Calculated properties

Crystal & Symmetry & Theory & Result \\
\hline
CdHgZn₄Se₆ & #156 & PBEsol & elastic constant C33 113.2 GPa; elastic constant C44 17.87 GPa; Poisson's ratio ν_H in the Hill approximation 0.336; polycrystalline P-wave velocity 3.825 km s⁻¹; transverse wave speed c_T in a polycrystalline solid 1.899 km s⁻¹; Debye temperature from elastic wave velocities 219.0 K \\
Cr6AlGaN2 & Fm-3m & HSE06 & cell volume per atom 10.7 A^3/atom \\
Ca₃Se₂Te & #164 & N12 & B_0 45 GPa \\
YGaH₆ & #166 & r2SCAN & heat of formation -0.05 eV atom⁻¹ \\